Simulation summary

* orthorhombic Al6Ga3Hg4Pd3Ir8 (Pmm2, no. 25): r2SCAN calculated band gap 0.00 eV
* cubic BeMg15O16 (F-43m, no. 216): r2SCAN0 calculated band gap 6.30 eV